Computed values

| Crystal | Space group | Case | Method | Remark | Result |
|---|---|---|---|---|---|
| Ru | P63/mmc | Nb on Ru's site | RPBE + defect scattering theory | - | direction-averaged residual resistivity per atomic percent in the dilute limit 2.58 μΩ cm per at.% |
| gas-phase reaction Zr(N(CH3)2)4 + cyclo[NHSiH2NHSiH2] → Zr(NHSiH2NHSiH2N(CH3)2)(N(CH3)2)3 | - | second reactant: a molecular model of a silazane ring of two Si; surface modeled: silicon nitride | PBE0-D3(BJ)//ωB97X-D3(BJ) | not checked against measurements; a structure keeps a stray imaginary mode | relative enthalpy ΔH of the singlet TS in step 2 of 2 at 298 K (separated reactants as zero) -75.5 kJ mol⁻¹ |
| reaction SiC* → C* + Si* on Si-terminated NiSi2(111) | - | - | optB88-vdW//rev-vdW-DF2 | the same calculation in rev-vdW-DF2 missed its lab check; the surface itself rearranges | activation barrier relative to the adsorbed reactant 0.91 eV |
| gas-phase reaction e + GaCl2(OSiH3) → GaCl2 + SiH3O⁺ + 2e with rearrangement of the cation | - | - | r2SCAN-D4//ωB97X-D3(BJ) | not checked against measurements | thermochemical threshold at 0 K 10.56 eV |